Calculated properties

Task: estimate the HSE06+D3(BJ) result for trigonal VSn4S3Se7 in P3m1, trigonal.
Answer: density of states within about 0.4 eV of the Fermi energy 0.154 states/eV per atom, near-E_F spin polarization 39.37 % and largest on-site spin moment 1.891 Bohr magnetons

Q: What does PBEsol give for tetragonal FeNi6 in I4/mmm, tetragonal?
A: The density of states within about 0.4 eV of the Fermi energy is 1.324 states/eV per atom, the near-E_F spin polarization is -55.89 % and the largest on-site spin moment is 2.552 Bohr magnetons.

Q: What does HISS give for a substitutional Lu impurity at the Y site (Lu_Y) in tetragonal YRhAu2 in P4/mmm, tetragonal (1 out of 8)?
A: The density of states within about 0.4 eV of the Fermi energy is 0.142 states/eV per atom.

Q: What does r²SCAN+SOC give for tetragonal BaPt2As2 in I4/mmm, tetragonal?
A: The density of states within about 0.4 eV of the Fermi energy is 0.406 states/eV per atom.

Task: estimate the PBEsol result for a substitutional Sn impurity at the vanadium site (Sn_V) (12-fold site) in monoclinic LaVOSe2 in C2/m, monoclinic (1 out of 6).
Answer: density of states within about 0.4 eV of the Fermi energy 0.519 states/eV per atom, near-E_F spin polarization 85.36 %, net spin magnetisation per cell 9.072 Bohr magnetons and largest on-site spin moment 1.910 Bohr magnetons

Task: estimate the MS0 result for a substitutional Ni impurity at the Fe site (Ni_Fe) in tetragonal Fe2TlS2 in I4/mmm, tetragonal (1 out of 10).
Answer: density of states within about 0.4 eV of the Fermi energy 0.603 states/eV per atom

Q: What does PBEsol give for tetragonal Ru8GeSi7 in P4/mmm, tetragonal?
A: The density of states within about 0.4 eV of the Fermi energy is 0.171 states/eV per atom, the G_VRH is 110.4 GPa, the Young's modulus (Voigt–Reuss–Hill average) is 291.4 GPa, the elastic modulus C11 is 408.0 GPa, the elastic modulus C12 is 253.1 GPa and the elastic modulus C13 is 149.4 GPa.

Q: What does PBEsol give for tetragonal Nb8Pd in I4/mmm, tetragonal?
A: The density of states within about 0.4 eV of the Fermi energy is 0.917 states/eV per atom.

Task: estimate the LDA result for a neutral H interstitial defect (H_i) in monoclinic W3MoC2 in P2/m, monoclinic (36-atom supercell).
Answer: density of states within about 0.4 eV of the Fermi energy 0.508 states/eV per atom

Task: estimate the HISS result for NaCd7O8 in Fmmm (close pair).
Answer: density of states within about 0.4 eV of the Fermi energy 0.469 states/eV per atom

Q: What does PBEsol give for tetragonal HfMoN in P4/nmm, tetragonal?
A: The density of states within about 0.4 eV of the Fermi energy is 0.411 states/eV per atom.

Q: What does HSE06 give for Hf substituting for W (site 2 of 2) in W4Mo3C7 in P-6m2 (25% Hf)?
A: The density of states within about 0.4 eV of the Fermi energy is 0.236 states/eV per atom.